{"compound": "SrAu₅Zn₂", "space_group": "Immm, No. 71", "method": "r2SCAN", "average partial charge on strontium by Bader partitioning [e]": 1.49, "average partial charge on gold by Bader partitioning [e]": -0.49, "average partial charge on zinc by Bader partitioning [e]": 0.47}